formula, space group, case, theory, result
InMgSr3, No. 15, "tin on the indium site (SnIn), on 1 of 6 sublattice sites", DFT-PBEsol, density of states within about 0.4 eV of the Fermi level 0.712 states/eV per atom
AlInLaPd4, No. 119, -, DFT-PBEsol, density of states within about 0.4 eV of the Fermi level 0.435 states/eV per atom; energy of mixing from LaPd4In2 and LaPd4Al2 in the I4/mmm structure 12.16 meV/atom
Ge2MgRu2, No. 139, "osmium on the ruthenium site (OsRu), on 1 of 10 sublattice sites", HISS, density of states within about 0.4 eV of the Fermi level 0.178 states/eV per atom
MoO6Rh2, No. 136, -, DFT-PBEsol, density of states within about 0.4 eV of the Fermi level 0.402 states/eV per atom
Nb7V, I4/mmm, "neutral V vacancy, 32-atom cell", vdW-DF2, density of states within about 0.4 eV of the Fermi level 1.428 states/eV per atom
Ag5BiTe6, No. 12, -, AM05, density of states within about 0.4 eV of the Fermi level 0.516 states/eV per atom
AlGe3Sr2Zn4, No. 115, "neutral germanium vacancy (VGe) (4-fold site), 30-site supercell", DFT-PBEsol, density of states within about 0.4 eV of the Fermi level 0.258 states/eV per atom
Al3Cu2, No. 164, "niobium on the aluminum site (NbAl) (11-fold site), on 1 of 18 sublattice sites", DFT-PBEsol, density of states within about 0.4 eV of the Fermi level 0.311 states/eV per atom
C3Cr2N5Ti6, No. 1, "oxygen on the nitrogen site (ON) (site 4 of 5), on 1 of 10 sublattice sites", DFT (r2SCAN), density of states within about 0.4 eV of the Fermi level 0.283 states/eV per atom; spin polarisation near the Fermi level -21.08 %; net spin moment of the cell 7.847 μB; largest spin moment on one atom 2.265 μB
GeIn2STe2, No. 156, -, r2SCAN+SOC, density of states within about 0.4 eV of the Fermi level 0.291 states/eV per atom
InSbSn, No. 160, "cadmium on the indium site (CdIn) (site 1 of 2), on 1 of 8 sublattice sites", DFT (r2SCAN), density of states within about 0.4 eV of the Fermi level 0.364 states/eV per atom
Co3V2, No. 11, -, HISS, density of states within about 0.4 eV of the Fermi level 0.455 states/eV per atom
Ta2WMo3N4, P4mm, "C substituting for N (site 2 of 4), 1 in 16", DFT (r2SCAN), density of states within about 0.4 eV of the Fermi level 0.285 states/eV per atom
Mo5Nb, No. 12, "neutral molybdenum vacancy (VMo) (site 3 of 3), 36-site supercell", hybrid DFT (HSE06), density of states within about 0.4 eV of the Fermi level 0.529 states/eV per atom
L21 AlMn2Ti, -, "neutral titanium-on-aluminum antisite (TiAl), 32-site supercell", DFT-PBEsol, density of states within about 0.4 eV of the Fermi level 0.797 states/eV per atom; spin polarisation near the Fermi level -64.07 %; largest spin moment on one atom 1.684 μB
In8N5P3, No. 6, "neutral hydrogen at an interstitial site (H_i), 32-site supercell", hybrid DFT (HSE06), density of states within about 0.4 eV of the Fermi level 0.060 states/eV per atom
FTi, -, "chlorine on the fluorine site (ClF) in a sheet, on 1 of 18 sublattice sites", hybrid DFT (HSE06), density of states within about 0.4 eV of the Fermi level 0.269 states/eV per atom
Ca3Pt4Ga4, I-42m, "Hg substituting for Ga, 1 in 12", SG4, density of states within about 0.4 eV of the Fermi level 0.366 states/eV per atom
AuRh3Zn4, No. 47, "nickel on the zinc site (NiZn) (next to 4 Au and 4 Rh), on 1 of 16 sublattice sites", WC, density of states within about 0.4 eV of the Fermi level 0.519 states/eV per atom
B2La5N4O2, No. 2, -, OFR2, density of states within about 0.4 eV of the Fermi level 0.254 states/eV per atom
tetragonal AsCu3S4, -, "selenium on the arsenic site (SeAs), on 1 of 4 sublattice sites", N12, density of states within about 0.4 eV of the Fermi level 0.331 states/eV per atom
Mg12FePd11In4, C2/m, -, SOGGA, density of states within about 0.4 eV of the Fermi level 0.439 states/eV per atom; spin polarisation near the Fermi level -18.79 %; largest spin moment on one atom 2.190 μB
Sb2TaTi5, No. 115, "neutral titanium-on-tantalum antisite (TiTa), 32-site supercell", hybrid DFT (HSE06), density of states within about 0.4 eV of the Fermi level 1.104 states/eV per atom
Co4NiCu, R3, -, DFT (r2SCAN), density of states within about 0.4 eV of the Fermi level 0.819 states/eV per atom; spin polarisation near the Fermi level -69.51 %; largest spin moment on one atom 1.943 μB
AgAu3La2Sn4, No. 115, "neutral gold-on-lanthanum antisite (AuLa), 30-site supercell", DFT (r2SCAN), density of states within about 0.4 eV of the Fermi level 0.356 states/eV per atom
BaGa2MgZn, No. 119, "aluminum on the gallium site (AlGa), doped with 25% aluminum", r2SCAN+D3(BJ), density of states within about 0.4 eV of the Fermi level 0.462 states/eV per atom
Ca3La5, P4/mmm, -, DFT-PBEsol, density of states within about 0.4 eV of the Fermi level 1.468 states/eV per atom
La4P2SbSe, No. 10, -, vdW-DF3-opt2, density of states within about 0.4 eV of the Fermi level 0.314 states/eV per atom
AlCo3, No. 225, -, DFT (r2SCAN), density of states within about 0.4 eV of the Fermi level 0.784 states/eV per atom; spin polarisation near the Fermi level -59.88 %; largest spin moment on one atom 2.074 μB
Hf2LaPd9, No. 123, "neutral palladium vacancy (VPd) (site 3 of 4), 24-site supercell", hybrid DFT (HSE06), density of states within about 0.4 eV of the Fermi level 0.114 states/eV per atom
6R-S2Ta, No. 160, "bismuth on the sulfur site (BiS) (site 4 of 4), on 1 of 16 sublattice sites", rVV10, density of states within about 0.4 eV of the Fermi level 0.552 states/eV per atom
Co4Pd3, P3m1, "Cd substituting for Pd (site 1 of 6), 16.7% Cd", BEEF-vdW, density of states within about 0.4 eV of the Fermi level 1.064 states/eV per atom; spin polarisation near the Fermi level -69.57 %; net spin moment of the cell 15.82 μB; largest spin moment on one atom 1.988 μB